Calculated properties

1. initially clean GaN(10-10) after adsorption of 2.0 H atoms per nm², surface unit cell of 0.99 nm²: r2SCAN+rVV10 (remark: from a provisional projection) mean ICOHP per H–N bond, added H with 1 N neighbours -8.67 eV, average H–N ICOBI of added H atoms coordinated to 1 N 0.87